Computed values

titanium iridium nickel silicide (Ti3Ir2NiSi3) [P-62m] | MACE-MPA-0 (machine-learned potential) (remark: without LO-TO splitting) | highest optical phonon frequency at Γ 320 cm^-1